crystal	space group	functional	remark	atomic volume [Å³/atom]
ScLaAs$_2$Te$_2$	Pmn2$_1$, #31	r²SCAN	-	25.7
BiIr2O6	P-31m	r²SCAN	not the ground state	12.8